Relaxed structures from a DFT study of interstitial O near the interface of Hf0.5Zr0.5O2/SiO2 on Si(001)

They can include metastable forms and reference structures, such as a clean host or a free molecule. Learned potentials proposed many of the starting structures, and made any amorphous part.

A periodic cell (H4Hf17O131Si122Zr16), relaxed in r2SCAN:
290
Lattice="10.8885 0 0 0 10.8885 0 1.0861 -0.355 38.0228" pbc="T T T"
O 2.916 2.471 0.218
Si 4.076 3.619 0.251
Si 2.017 6.898 0.343
O 8.413 7.94 0.288
Si 9.523 9.133 0.315
Si 1.887 1.223 0.402
Si 4.203 9.149 0.444
Si 7.207 6.889 0.533
Si 7.578 1.564 0.574
Si 9.217 3.308 0.851
Si 5.734 2.569 1.614
Si 3.082 5.277 1.64
Si 0.34 8.035 1.575
Si 0.294 2.455 1.695
Si 8.427 5.275 1.734
Si 5.7 8.032 1.849
Si 3.047 10.667 1.795
Si 8.531 10.718 1.782
Si 1.658 3.93 2.987
Si 9.897 6.646 2.997
Si 4.433 1.19 3.057
Si 7.064 3.873 3.087
Si 4.391 6.58 3.119
Si 1.637 9.327 3.083
Si 7.105 9.403 3.128
Si 9.876 1.13 3.177
Si 8.465 2.533 4.449
Si 3.028 2.569 4.369
Si 0.315 5.275 4.394
Si 3.008 7.969 4.434
Si 8.504 7.993 4.395
Si 5.767 5.281 4.488
Si 0.363 10.691 4.51
Si 5.75 10.751 4.479
Si 1.701 1.23 5.803
Si 7.1 1.213 5.83
Si 4.363 3.914 5.785
Si 9.825 3.939 5.78
Si 1.643 6.637 5.79
Si 7.141 6.665 5.803
Si 4.364 9.367 5.797
Si 9.825 9.35 5.807
Si 0.304 2.582 7.147
Si 3.017 5.306 7.141
Si 5.727 2.581 7.156
Si 8.478 5.296 7.171
Si 0.292 7.995 7.162
Si 5.75 8.026 7.156
Si 8.469 10.733 7.151
Si 3.031 10.753 7.176
Si 4.392 1.237 8.538
Si 9.811 1.222 8.505
Si 7.077 3.945 8.514
Si 1.655 3.968 8.508
Si 4.374 6.662 8.512
Si 9.817 6.669 8.548
Si 1.644 9.38 8.507
Si 7.111 9.399 8.523
Si 3.034 2.642 9.865
Si 8.426 2.574 9.867
Si 0.293 5.313 9.892
Si 5.729 5.309 9.884
Si 3.028 8.048 9.869
Si 8.447 8.04 9.904
Si 11.143 10.726 9.854
Si 5.773 10.78 9.882
Si 1.633 1.249 11.107
Si 9.751 3.965 11.21
Si 1.655 6.701 11.232
Si 7.055 6.692 11.248
Si 4.417 9.422 11.211
Si 7.097 1.239 11.305
Si 4.39 3.98 11.299
Si 9.779 9.413 11.292
Si 3.041 -0.029 12.442
Si 11.118 2.538 12.453
Si 8.406 5.344 12.603
Si 3.035 5.405 12.622
Si 5.737 8.075 12.64
Si 11.184 8.056 12.604
Si 5.752 2.614 12.688
Si 8.398 10.738 12.716
Si 1.581 3.943 13.715
Si 1.722 9.505 13.783
Si 4.343 1.218 13.972
Si 9.827 1.231 13.963
Si 9.79 6.714 13.955
Si 7.063 4.026 14.069
Si 4.297 6.843 14.063
Si 7.05 9.38 14.16
Si 2.675 2.442 15.091
Si 11.001 5.088 15.094
Si 0.607 0.099 15.187
Si 8.775 2.879 15.24
Si 5.886 5.7 15.329
Si 3.326 8.697 15.28
Si 5.159 10.305 15.275
Si 8.29 7.766 15.468
O 1.629 1.3 15.612
O 9.913 3.986 15.695
O 7.125 6.668 15.778
H 0.919 5.718 16.162
O 3.055 3.296 16.415
O 8.219 2.139 16.582
O 11.243 10.184 16.588
O 5.075 5.424 16.712
H 5.465 10.728 16.671
O 2.548 8.623 16.752
O 8.955 8.093 16.931
Si 1.325 9.329 17.595
O 6.535 3.658 17.812
Si 7.864 2.76 18.045
Si 2.595 3.366 17.972
O 10.03 5.911 17.953
O 1.082 3.988 18.098
Si 5.316 4.678 18.125
Si 9.802 7.5 18.202
O 11.259 8.204 18.251
O 9.243 3.485 18.537
O 2.657 1.879 18.566
O 3.847 4.181 18.633
Si 10.514 4.52 18.663
O 1.963 10.256 18.751
O 7.337 1.627 19.036
O 5.904 5.624 19.289
Si 2.034 0.78 19.565
O 8.996 7.775 19.603
O 11.412 1.306 19.878
O 6.573 10.191 20.014
O 10.727 4.843 20.218
Si 7.458 0.647 20.308
O 9.062 0.366 20.418
Si 6.321 5.315 20.83
O 2.883 0.663 20.921
Si 10.329 1.128 21.047
O 7.777 4.682 21.093
Si 9.169 8.11 21.195
Hf 5.92 8.932 21.372
O 5.23 4.282 21.474
O 6.297 6.803 21.488
O 10.347 9.091 21.495
O 7.043 1.304 21.709
O 3.205 5.878 21.703
Zr 9.683 4.596 21.834
O 9.973 2.529 21.86
O 4.051 8.37 21.863
O 7.83 8.7 22.008
O 9.309 6.729 22.085
O 2.799 3.26 22.186
Si 3.833 4.483 22.237
O 1.47 7.787 22.183
O 10.968 0.409 22.351
Si 2.95 7.311 22.396
O 5.335 10.413 22.634
Hf 3.084 1.177 22.834
Zr 11.496 9.351 23.122
O 11.24 4.926 23.167
Zr 7.539 6.791 23.345
O 2.496 10.087 23.313
Hf 6.518 0.99 23.608
O 4.841 2.092 23.599
O 1.521 1.958 23.771
O 6.393 5.177 23.839
O 3.773 4.718 23.895
O 8.794 5.019 23.949
Hf 10.36 1.702 23.952
O 8.34 2.136 24.02
O 5.807 7.783 24.021
O 3.279 7.342 24.071
Hf 1.772 3.968 24.23
Zr 4.35 9.353 24.18
O 10.511 -0.105 24.744
O 11.395 7.976 24.705
Zr 10.351 6.165 24.792
O 8.648 7.619 24.815
Hf 4.961 6.093 25.004
O 6.14 10.308 24.977
O 3.618 0.495 25.077
Zr 7.435 3.774 25.055
O 10.907 3.23 25.287
O 1.322 5.627 25.505
O 6.505 1.848 25.584
Zr 4.459 2.381 25.769
O 2.618 3.179 25.974
O 5.504 4.199 25.955
Hf 2.067 7.48 26.058
O 3.621 8.926 26.085
O 6.602 6.462 26.334
O 3.699 6.207 26.556
O 8.514 9.924 26.575
O 9.694 6.16 26.654
Hf 8.202 7.761 26.834
Hf 10.421 10.629 26.794
Zr 6.701 -0.109 26.878
O 1.35 0.956 26.861
O 1.168 9.291 26.897
Zr 2.909 -0.247 26.956
O 7.897 3.944 26.96
O 9.818 1.657 27.106
Hf 0.83 2.897 27.229
O 4.6 1.059 27.387
O 6.448 8.925 27.662
Zr 6.386 5.119 27.927
O 1.799 7.046 28.085
O 9.847 8.084 28.1
O 7.178 1.339 28.239
O 10.287 4.116 28.259
Hf 8.764 2.715 28.444
O 2.13 3.964 28.414
O 4.79 3.837 28.465
Zr 3.256 5.648 28.549
O 7.907 6.365 28.58
Hf 9.843 6.046 28.837
O 10.495 10.511 28.843
O 5.11 6.572 28.942
O 2.693 9.874 28.943
Zr 11.599 8.694 29.03
Zr 5.495 2.081 29.257
O 11.704 2.064 29.328
O 7.167 3.67 29.482
Hf 5.695 8.476 29.53
O 5.366 -0.254 29.637
O 3.609 1.69 29.969
O 10.984 7.106 30.199
O 9.143 2.104 30.341
Hf 2.207 3.144 30.315
O 2.829 5.288 30.469
O 7.33 8.357 30.479
Zr 10.743 0.687 30.556
Hf 3.599 10.527 30.565
O 9.37 4.944 30.766
O 11.594 9.567 30.895
O 4.425 8.726 31.099
O 5.751 2.618 31.332
Zr 7.776 3.454 31.522
O 1.605 1.285 31.711
O 11.783 3.975 31.664
Si 10.429 4.792 31.978
Si 7.598 8.589 32.056
O 9.789 0.163 32.222
O 3.43 3.589 32.197
Hf 11.048 8.11 32.228
O 6.826 5.098 32.3
O 2.241 7.505 32.431
O 9.061 8.05 32.353
O 7.329 10.148 32.406
Zr 2.47 5.497 32.516
O 2.739 10.011 32.477
Si 4.682 2.663 32.57
O 4.021 1.167 32.702
O 7.785 1.861 32.74
O 11.079 6.065 32.712
Si 8.379 0.38 32.936
Si 2.448 0.649 32.942
O 6.405 7.807 32.878
O 9.51 3.893 33.04
O 4.491 6.279 33.123
Si 6.127 6.209 33.224
Hf 3.783 8.415 33.387
O 5.377 3.136 33.973
O 11.074 8.778 34.114
O 8.576 0.113 34.539
O 1.958 0.712 34.462
O 2.158 5.12 34.508
Si 9.704 3.761 34.7
O 6.773 6.139 34.73
O 3.995 9.957 34.819
H 1.066 3.996 34.889
O 3.011 7.562 35.016
O 11.201 3.391 35.107
O 9.186 5.155 35.273
O 8.765 2.645 35.353
O 8.97 7.7 35.436
Si 3.185 0.278 35.487
Si 5.363 2.468 35.457
Si 10.559 8.148 35.486
Si 8.121 1.199 35.612
O 6.524 1.372 35.638
O 3.993 1.674 35.6
Si 8.13 6.317 35.586
Si 2.103 6.357 35.556
O 11.459 6.834 35.844
O 5.505 3.549 36.69
O 10.789 9.173 36.771
O 2.608 0.11 37.025
O 2.615 5.805 37.014
O 8.564 0.67 37.074
O 7.64 6.126 37.137
H 5.948 9.426 37.296
O 4.21 7.673 37.95

A periodic cell (H4Hf17O131Si122Zr16), relaxed in r2SCAN:
290
Lattice="10.8885 0 0 0 10.8885 0 1.0861 -0.355 38.0228" pbc="T T T"
O 2.88 2.762 0.154
O 8.357 8.158 0.217
Si 4.056 3.891 0.297
Si 9.498 9.316 0.293
Si 1.623 1.758 0.433
Si 2.027 7.076 0.408
Si 4.127 9.417 0.435
Si 7.236 7.017 0.503
Si 7.529 1.818 0.564
Si 9.206 3.599 0.616
Si 2.853 0.08 1.633
Si 0.267 8.178 1.568
Si 8.503 0.055 1.734
Si 5.699 2.808 1.657
Si 3.053 5.488 1.744
Si 8.331 5.413 1.799
Si 5.66 8.225 1.756
Si 0.125 2.787 1.867
Si 4.296 1.408 2.99
Si 9.804 6.82 3.012
Si 1.556 9.56 3.02
Si 1.581 4.181 3.088
Si 4.369 6.833 3.145
Si 7.056 9.602 3.064
Si 9.805 1.325 3.213
Si 6.95 4.132 3.165
Si 5.648 0.054 4.401
Si 2.948 2.762 4.393
Si 2.935 8.215 4.405
Si 8.422 8.19 4.385
Si 0.274 -0.027 4.511
Si 8.368 2.735 4.455
Si 0.232 5.514 4.456
Si 5.667 5.489 4.548
Si 1.625 1.395 5.807
Si 7 1.389 5.799
Si 4.27 4.105 5.818
Si 9.751 4.116 5.794
Si 1.587 6.869 5.799
Si 7.076 6.859 5.822
Si 9.752 9.52 5.813
Si 4.304 9.568 5.783
Si 8.377 0.018 7.132
Si 2.966 0.039 7.18
Si 0.229 2.749 7.151
Si 5.652 2.751 7.157
Si 2.925 5.492 7.153
Si 8.408 5.472 7.183
Si 0.221 8.18 7.182
Si 5.677 8.211 7.157
Si 4.329 1.4 8.544
Si 9.731 1.38 8.496
Si 1.576 4.135 8.512
Si 7.013 4.103 8.518
Si 4.308 6.829 8.512
Si 1.583 9.548 8.52
Si 7.042 9.567 8.525
Si 9.759 6.828 8.558
Si 5.705 0.042 9.89
Si 11.068 -0.004 9.853
Si 8.359 2.724 9.873
Si 2.966 2.802 9.859
Si 5.659 5.463 9.884
Si 11.109 5.459 9.907
Si 2.961 8.196 9.879
Si 8.379 8.195 9.9
Si 1.573 1.397 11.098
Si 9.694 4.099 11.22
Si 1.595 6.836 11.242
Si 7 6.832 11.248
Si 4.363 9.552 11.22
Si 7.037 1.375 11.311
Si 4.328 4.121 11.298
Si 9.716 9.553 11.293
Si 2.975 0.099 12.428
Si 11.069 2.669 12.459
Si 2.972 5.528 12.631
Si 8.346 5.474 12.602
Si 11.117 8.186 12.605
Si 8.336 -0.024 12.723
Si 5.686 2.742 12.685
Si 5.687 8.196 12.656
Si 1.536 4.053 13.74
Si 1.676 9.62 13.773
Si 4.287 1.323 13.959
Si 9.792 1.338 13.956
Si 9.739 6.827 13.961
Si 7.018 4.134 14.06
Si 4.259 6.932 14.073
Si 7.006 9.496 14.182
Si 2.629 2.525 15.093
Si 10.945 5.195 15.104
Si 0.562 0.192 15.194
Si 8.734 2.98 15.219
Si 5.849 5.778 15.343
Si 3.281 8.782 15.252
Si 5.098 10.411 15.273
Si 8.241 7.858 15.485
O 1.573 1.398 15.639
O 9.853 4.094 15.711
O 7.06 6.777 15.796
H 0.851 5.823 16.182
O 3.06 3.336 16.434
O 8.177 2.201 16.545
O 11.2 10.254 16.593
H 5.374 -0.042 16.673
O 5.098 5.43 16.749
O 2.486 8.651 16.714
O 8.91 8.12 16.969
Si 1.282 9.363 17.565
O 6.471 3.58 17.907
Si 7.848 2.736 18.038
Si 2.581 3.386 17.98
O 10.02 5.925 17.992
O 1.056 3.983 18.088
Si 5.298 4.665 18.151
Si 9.777 7.515 18.212
O 11.218 8.251 18.253
O 9.214 3.488 18.535
O 2.662 1.904 18.594
O 3.814 4.216 18.663
Si 10.493 4.511 18.654
O 1.968 10.261 18.722
O 7.423 1.528 18.997
O 5.916 5.59 19.328
Si 2.061 0.763 19.553
O 8.982 7.74 19.637
O 11.445 1.269 19.922
O 6.638 10.09 19.991
O 10.73 4.779 20.224
Si 7.514 0.557 20.273
O 9.11 0.262 20.442
Si 6.361 5.215 20.843
O 2.93 0.589 20.899
Si 10.368 1.031 21.078
O 7.814 4.575 21.106
Si 9.185 8.011 21.23
Hf 5.979 8.818 21.326
O 5.283 4.164 21.487
O 6.344 6.69 21.54
O 10.38 8.964 21.548
O 7.069 1.218 21.669
O 3.258 5.749 21.724
Zr 9.722 4.481 21.839
O 10.016 2.419 21.91
O 4.131 8.235 21.961
O 9.322 6.621 22.108
O 7.846 8.609 22.051
O 2.843 3.142 22.211
O 1.532 7.667 22.197
Si 3.891 4.356 22.255
O 11.002 0.281 22.371
Si 3.001 7.17 22.432
O 5.384 10.287 22.592
Hf 3.14 1.037 22.814
Zr 11.546 9.219 23.147
O 11.296 4.81 23.177
O 2.545 9.965 23.309
Zr 7.575 6.654 23.38
Hf 6.575 0.859 23.559
O 4.898 1.963 23.588
O 1.579 1.802 23.771
O 3.836 4.576 23.917
O 6.445 5.029 23.881
Hf 10.416 1.532 23.991
O 8.398 1.975 24.025
O 8.847 4.876 23.968
O 3.322 7.177 24.104
O 5.859 7.612 24.115
Zr 4.418 9.194 24.149
Hf 1.824 3.815 24.213
O 11.458 7.815 24.722
Zr 10.418 6.008 24.806
O 10.56 10.601 24.78
O 8.709 7.449 24.863
O 6.255 10.148 24.902
O 3.737 0.32 25.061
Zr 7.498 3.618 25.057
Hf 5.013 5.934 25.055
O 10.969 3.08 25.288
O 1.389 5.463 25.517
O 6.567 1.684 25.57
Zr 4.529 2.224 25.748
O 2.685 3.004 25.957
O 5.568 4.033 26.002
Hf 2.12 7.31 26.076
O 3.672 8.761 26.06
O 6.673 6.291 26.403
O 3.752 6.046 26.612
O 8.602 9.73 26.597
O 9.793 6.002 26.696
O 1.417 0.755 26.752
Hf 10.506 10.43 26.843
Zr 6.805 10.625 26.79
Hf 8.292 7.575 26.87
O 1.23 9.104 26.929
Zr 2.995 10.478 26.919
O 7.975 3.778 26.956
O 9.906 1.463 27.087
Hf 0.934 2.703 27.208
O 4.675 0.899 27.377
O 6.481 8.793 27.621
Zr 6.454 4.941 27.969
O 1.823 6.85 28.123
O 9.93 7.929 28.144
O 7.254 1.131 28.221
O 10.384 3.917 28.279
Hf 8.848 2.525 28.394
O 2.209 3.816 28.375
O 4.858 3.666 28.544
Zr 3.313 5.499 28.596
O 8.029 6.142 28.641
Hf 9.972 5.882 28.863
O 2.829 9.631 28.864
O 5.172 6.42 28.976
O 10.601 10.358 28.963
Zr 11.706 8.549 29.067
O 1.063 1.743 29.187
Zr 5.576 1.844 29.25
O 7.257 3.466 29.449
Hf 5.734 8.386 29.466
O 5.353 10.47 29.706
O 3.716 1.458 29.943
Hf 2.359 2.923 30.233
O 9.246 1.91 30.284
O 11.052 7.013 30.274
O 7.364 8.269 30.435
O 2.822 5.016 30.516
Zr 10.916 0.662 30.641
Hf 3.481 10.322 30.576
O 9.565 4.646 30.832
O 1.14 9.447 30.934
O 4.413 8.512 31.032
O 5.799 2.553 31.326
O 11.588 2.948 31.411
Zr 7.863 3.329 31.429
O 2.067 0.836 31.672
Si 10.638 4.121 31.91
Si 7.743 8.589 31.968
O 7.122 5.073 32.103
O 3.432 3.28 32.185
O 9.242 8.17 32.235
O 9.904 0.207 32.345
Hf 11.217 8.043 32.256
O 7.436 10.135 32.307
O 11.735 5.234 32.41
O 2.486 7.242 32.435
Si 4.826 2.572 32.624
Zr 3.003 5.263 32.639
O 7.82 1.831 32.709
O 6.616 7.742 32.876
O 3.203 9.865 32.873
Si 8.423 0.363 32.977
Si 2.788 0.519 33.104
O 4.33 1.1 33.072
O 4.89 6.059 33.071
O 10.92 6.191 33.131
Hf 4.115 8.104 33.109
O 9.814 3.599 33.209
Si 6.548 6.096 33.174
O 5.403 3.391 33.92
O 11.26 8.893 34.055
O 1.933 0.86 34.392
O 2.527 5.271 34.545
O 8.27 0.149 34.596
O 7.332 5.91 34.571
Si 10.039 3.493 34.855
O 3.534 7.665 34.961
O 11.56 2.947 35.208
O 9.364 7.537 35.335
O 3.514 2.587 35.441
O 8.841 2.564 35.388
Si 5.134 2.865 35.468
O 9.712 4.953 35.451
Si 10.838 8.255 35.466
Si 7.846 1.305 35.645
O 6.238 1.658 35.591
Si 1.987 2.001 35.552
Si 8.599 6.133 35.58
Si 2.514 6.529 35.566
O 1.038 7.121 35.845
O 5.458 3.868 36.714
O 10.847 9.315 36.729
O 1.906 1.285 37.004
O 2.901 5.923 37.026
O 8.169 0.808 37.142
O 7.909 6.086 37.051
H 5.856 9.63 37.242
H 10.799 3.667 37.322
O 4.128 7.925 37.991

A periodic cell (H4Hf17O131Si122Zr16, charge -2), relaxed in r2SCAN:
290
Lattice="10.8885 0 0 0 10.8885 0 1.0861 -0.355 38.0228" pbc="T T T"
O 2.961 2.609 0.232
O 8.39 8.063 0.246
Si 9.379 3.601 0.293
Si 4.128 3.751 0.283
Si 9.507 9.248 0.295
Si 2.044 7.038 0.384
Si 1.765 1.524 0.499
Si 7.719 1.869 0.543
Si 4.205 9.31 0.473
Si 7.255 6.938 0.559
Si 5.802 2.725 1.639
Si 0.313 8.138 1.574
Si 8.541 0.011 1.716
Si 0.144 2.697 1.712
Si 8.445 5.263 1.692
Si 3.09 5.401 1.669
Si 5.716 8.145 1.831
Si 2.986 10.841 1.752
Si 4.418 1.341 3.018
Si 1.616 4.062 2.993
Si 9.838 6.727 2.962
Si 7.04 4.077 3.12
Si 4.386 6.728 3.135
Si 1.608 9.468 3.065
Si 7.119 9.556 3.077
Si 9.887 1.27 3.158
Si 5.731 -0.01 4.437
Si 3.003 2.695 4.355
Si 8.439 2.666 4.412
Si 0.289 5.417 4.393
Si 2.978 8.111 4.422
Si 8.482 8.112 4.361
Si 5.722 5.404 4.516
Si 0.32 10.805 4.504
Si 1.681 1.336 5.786
Si 7.084 1.337 5.799
Si 4.32 4.034 5.795
Si 9.807 4.047 5.762
Si 1.621 6.765 5.786
Si 7.118 6.792 5.795
Si 9.805 9.449 5.798
Si 4.356 9.492 5.777
Si 8.439 -0.049 7.128
Si 0.283 2.689 7.133
Si 5.705 2.689 7.141
Si 2.976 5.415 7.142
Si 5.731 8.142 7.148
Si 3.015 -0.025 7.164
Si 8.458 5.405 7.154
Si 0.268 8.103 7.164
Si 4.377 1.34 8.53
Si 9.787 1.322 8.487
Si 7.06 4.046 8.502
Si 1.622 4.07 8.506
Si 4.353 6.766 8.5
Si 9.798 6.764 8.543
Si 1.628 9.483 8.501
Si 7.089 9.508 8.516
Si 11.119 -0.064 9.843
Si 5.75 -0.013 9.881
Si 3.012 2.74 9.852
Si 8.405 2.668 9.86
Si 5.706 5.405 9.873
Si 11.151 5.401 9.896
Si 3.006 8.14 9.866
Si 8.424 8.136 9.892
Si 1.615 1.341 11.096
Si 9.731 4.047 11.213
Si 1.634 6.785 11.23
Si 7.038 6.78 11.24
Si 4.401 9.505 11.21
Si 7.078 1.326 11.302
Si 4.37 4.069 11.289
Si 9.76 9.5 11.283
Si 3.017 0.051 12.431
Si 11.105 2.619 12.454
Si 8.383 5.423 12.599
Si 3.012 5.481 12.621
Si 11.159 8.136 12.599
Si 5.722 8.151 12.643
Si 8.378 -0.072 12.712
Si 5.728 2.695 12.681
Si 1.57 4.012 13.73
Si 1.708 9.576 13.774
Si 4.324 1.287 13.963
Si 9.819 1.298 13.957
Si 9.773 6.783 13.956
Si 7.05 4.094 14.063
Si 4.29 6.9 14.065
Si 7.039 9.452 14.167
Si 2.659 2.494 15.094
Si 10.979 5.152 15.098
Si 0.593 0.156 15.187
Si 8.761 2.94 15.229
Si 5.877 5.75 15.336
Si 3.314 8.753 15.26
Si 5.138 10.372 15.269
Si 8.274 7.823 15.475
O 1.609 1.358 15.629
O 9.889 4.051 15.707
O 7.098 6.736 15.796
H 0.884 5.78 16.178
O 3.06 3.315 16.438
O 8.205 2.177 16.565
O 11.23 10.23 16.591
H 5.425 -0.09 16.669
O 5.097 5.427 16.733
O 2.528 8.651 16.732
O 8.942 8.115 16.953
Si 1.313 9.357 17.578
O 6.497 3.606 17.868
Si 7.859 2.745 18.047
Si 2.587 3.381 17.987
O 10.027 5.926 17.985
O 1.068 3.993 18.101
Si 5.311 4.673 18.142
Si 9.797 7.518 18.212
O 11.25 8.234 18.247
O 9.228 3.492 18.538
O 2.652 1.902 18.605
O 3.832 4.208 18.652
Si 10.503 4.522 18.672
O 1.973 10.267 18.738
O 7.392 1.566 19.019
O 5.922 5.607 19.308
Si 2.047 0.771 19.579
O 9 7.778 19.622
O 11.422 1.269 19.919
O 6.593 10.139 20.023
O 10.729 4.809 20.232
Si 7.479 0.598 20.305
O 9.079 0.305 20.45
Si 6.351 5.269 20.84
O 2.907 0.619 20.926
Si 10.342 1.071 21.086
O 7.802 4.618 21.091
Si 9.183 8.067 21.221
Hf 5.944 8.881 21.388
O 5.256 4.231 21.474
O 6.34 6.753 21.508
O 10.379 9.02 21.537
O 7.044 1.265 21.696
O 3.227 5.814 21.709
O 9.996 2.472 21.892
Zr 9.704 4.532 21.857
O 4.082 8.296 21.867
O 7.85 8.664 22.04
O 9.314 6.671 22.087
O 2.836 3.191 22.198
Si 3.861 4.422 22.243
O 1.5 7.718 22.21
O 10.967 0.334 22.385
Si 2.981 7.244 22.414
O 5.325 10.369 22.631
Hf 3.134 1.098 22.847
O 11.279 4.856 23.178
Zr 11.528 9.279 23.165
O 2.528 10.017 23.322
Zr 7.568 6.73 23.373
Hf 6.544 0.927 23.602
O 4.872 2.033 23.623
O 1.558 1.869 23.768
O 6.432 5.109 23.834
O 3.801 4.66 23.896
Hf 10.397 1.6 24.006
O 8.378 2.04 24.028
O 8.833 4.947 23.955
O 5.839 7.716 24.042
O 3.319 7.274 24.086
Hf 1.811 3.879 24.235
Zr 4.381 9.29 24.21
O 11.449 7.89 24.736
O 10.578 -0.208 24.79
Zr 10.4 6.088 24.802
O 8.701 7.544 24.832
O 6.221 10.222 24.934
Hf 4.997 6.01 25.017
O 3.684 0.393 25.094
Zr 7.477 3.692 25.064
O 10.954 3.139 25.299
O 1.364 5.533 25.52
O 6.548 1.755 25.588
Zr 4.503 2.283 25.808
O 5.553 4.106 25.93
O 2.663 3.076 25.963
Hf 2.124 7.366 26.102
O 3.675 8.83 26.116
O 6.661 6.358 26.327
O 3.745 6.093 26.571
O 8.576 9.811 26.595
O 9.734 6.061 26.658
Zr 6.77 -0.192 26.841
O 1.416 0.84 26.878
Hf 8.25 7.661 26.852
O 1.228 9.17 26.939
Hf 10.481 10.505 26.861
O 7.952 3.828 26.957
Zr 2.961 10.524 27.027
O 9.875 1.535 27.104
Hf 0.877 2.778 27.244
O 4.687 0.917 27.384
O 6.457 8.849 27.623
Zr 6.435 5.003 27.921
O 1.877 6.932 28.128
O 9.901 7.98 28.114
O 7.254 1.205 28.237
O 10.338 3.998 28.241
O 4.85 3.705 28.401
O 2.185 3.811 28.411
Hf 8.839 2.574 28.487
Zr 3.31 5.5 28.612
O 7.948 6.267 28.582
Hf 9.877 5.912 28.839
O 5.161 6.457 28.938
O 10.576 10.404 28.904
O 2.676 9.826 29.002
Zr 11.641 8.563 29.076
Zr 5.552 1.944 29.246
O 11.7 1.932 29.352
O 7.218 3.546 29.449
Hf 5.699 8.419 29.49
O 5.383 10.561 29.703
O 3.652 1.592 29.862
O 11.017 6.935 30.193
Hf 2.236 2.957 30.321
O 9.194 1.988 30.367
O 7.334 8.311 30.443
O 2.872 5.056 30.493
Zr 10.868 0.53 30.691
O 9.41 4.79 30.727
Hf 3.569 10.505 30.652
O 4.361 8.562 30.985
O 11.549 9.365 30.971
O 5.725 2.605 31.275
Zr 7.781 3.308 31.498
O 1.873 0.89 31.628
O 11.758 3.717 31.694
Si 10.415 4.576 31.971
Si 7.6 8.434 32.034
O 3.371 3.324 32.243
Hf 11.031 7.877 32.246
O 9.788 0.124 32.313
O 6.936 4.985 32.303
O 2.246 7.192 32.324
O 9.034 7.809 32.32
O 2.833 9.75 32.52
O 7.381 9.963 32.482
O 4.199 0.949 32.6
O 7.666 1.693 32.645
Si 4.718 2.505 32.562
Zr 2.386 5.152 32.618
O 11.077 5.829 32.725
O 6.331 7.651 32.769
Si 8.345 0.281 32.992
O 9.44 3.721 33.003
O 4.534 6.005 33.046
Hf 3.839 8.037 33.071
Si 2.714 0.336 33.228
Si 6.167 6.046 33.212
O 5.399 3.08 33.931
O 11.056 8.724 34.04
O 1.728 1.152 34.271
O 8.402 0.154 34.616
O 2.293 5.191 34.563
O 3.518 -0.287 34.712
Si 9.502 3.686 34.68
O 6.787 6.129 34.72
O 3.161 7.641 34.897
O 10.997 3.243 35.013
O 8.339 2.734 35.23
O 9.181 5.163 35.174
O 9.013 7.687 35.407
Si 2.768 0.879 35.546
Si 5.24 2.598 35.496
Si 10.59 8.171 35.476
O 3.693 2.206 35.62
Si 8.15 6.318 35.592
Si 2.234 6.468 35.552
Si 7.851 1.247 35.658
O 6.226 1.323 35.693
O 11.578 6.92 35.808
H 11.212 3.319 35.966
O 5.564 3.667 36.699
O 10.797 9.233 36.72
O 2.737 5.964 37.01
O 2.279 0.608 37.065
O 8.393 0.854 37.108
O 7.693 6.155 37.139
H 5.948 9.567 37.311
O 4.206 7.838 37.979
